Calculated properties

NbWGe2Si2 (space group Amm2), (010) surface plane, 7.0 Å thick film; PBEsol (remark: doubtful: it includes the strain energy of another functional's geometry); surface formation energy 2.1 J/m2